Computed values

According to r²SCAN, Ta2SrCa3O9 [P-3m1, trigonal] has a formation energy of -3.1 eV/atom.
At the N12 level, C2H8IN [C2/m, monoclinic] (remark: doubtful: it includes the strain energy of another functional's geometry) shows a formation energy of -0.3 eV/atom.
According to r²SCAN, Zn4CdO5 [Immm, orthorhombic] (+4.5% [010] uniaxial strain) has an energy relative to the unstrained cell of 7.719 meV/atom and a uniaxial stress, positive in tension of 5.056 GPa.
According to LDA, Ta2W6NbCr [Amm2] has a density of states within about 0.2 eV of the Fermi level of 0.461 states/eV per atom.
According to HSE, Rh3Li2NaS6 [R-3, rhombohedral] (-0.8% [0001] uniaxial strain) has a calculated smallest direct gap of 2.134 eV, a hole mass (harmonic mean over directions) of 1.443 m_e, an energy relative to the unstrained cell of 0.281 meV/atom and a uniaxial stress, positive in tension of -0.683 GPa.
At the GGA-PBEsol level, CrNi6Sb [P4/mmm] (-1.6% uniaxial strain along [110]) shows a calculated band gap of 0.0 eV.
At the GGA-PBEsol level, Ga4BAs3Sb2 [Cm, monoclinic] shows a formation energy of -0.1 eV/atom.
According to LDA, C6H12AgN2O8 [P-1, triclinic] (at 2 GPa) (remark: doubtful: the average over energy may be far from the value at the Fermi level itself, and can even change the other way) has a density of states within about 0.4 eV of the Fermi level of 0.097 states/eV per atom.
According to GGA-PBEsol, AsSbSTe2 [Imm2, orthorhombic] has a density of 6.179 g/cm³, a mean distance to the nearest neighbour of 2.775 Å, a lattice constant a of 3.898 Å, a lattice constant b of 6.040 Å, a lattice constant c of 22.10 Å and a mean distance from the As site to its 6 nearest neighbours of 2.884 Å.
According to r²SCAN, Ni5PdTe6Se2 [R3m, rhombohedral] has a lattice constant a of 7.429 Å, a lattice constant c of 18.60 Å, a density of 7.416 g/cm³, a mean distance to the nearest neighbour of 2.465 Å, a shortest distance from Pd to its first shell of neighbours of 2.448 Å and a longest distance from Pd to its first shell of neighbours of 2.576 Å.
According to mBJ, SOCl2 [P2_1/c, monoclinic] has a calculated smallest direct gap of 4.906 eV.
According to HSE, Al4InP4As [R3m, rhombohedral] has a calculated smallest direct gap of 2.856 eV.
At the r2SCAN+D3(BJ) level, SbOI3 [C2/m, monoclinic] shows a density of states within about 0.2 eV of the Fermi level of 0.426 states/eV per atom.
At the r²SCAN level, Cd2Zn5S7 [R3m] shows a hole mass (harmonic mean over directions) of 0.520 m_e.
According to N12, Ni2S3 [R-3m] (at 4.5 GPa) has a density of states within about 0.2 eV of the Fermi level of 0.386 states/eV per atom.
According to r2SCAN+rVV10, GaNi6Fe5 [C2/m, monoclinic] has a magnetic moment of 1.5 μB/atom.
At the r2SCAN+D4 level, delafossite CuLaO2 (+1.6% equibiaxial strain in (10-10)) shows a calculated band gap of 2.8 eV.
At the HSE level, Au2Ni [C2/m, monoclinic] shows a magnetic moment of 0.3 μB/atom.
According to HSE, W2CrS4Se2 [P3m1] (remark: doubtful: it includes the strain energy of another functional's geometry) has a formation energy of -0.6 eV/atom.
At the r²SCAN level, WCrF6 [R-3, rhombohedral] (remark: doubtful: a missing or small moment may come from starting with too little spin, or none) shows a magnetic moment of 0.5 μB/atom.
At the r²SCAN level, Co4WNb5 [P4/mmm, tetragonal] shows a volume of 15 Å³/atom.
According to GGA-PBEsol, Co2RhTa [P4/mmm, tetragonal] has an elastic constant C13 of 199.2 GPa, an elastic constant C33 of 411.3 GPa, an elastic constant C44 of 196.4 GPa, a Poisson's ratio (Hill average) of 0.269, a longitudinal speed of sound in a polycrystal of 6.012 km/s and a transverse speed of sound in a polycrystal of 3.382 km/s.
According to BLYP, Ca2N2Cl [C2/c, monoclinic] has a density of states within about 0.2 eV of the Fermi level of 0.367 states/eV per atom.
According to optPBE-vdW, ScTaPd6 [Cmmm] (remark: doubtful: it includes the strain energy of another functional's geometry) has an energy relative to the P4/mmm order of 0.621 meV/atom.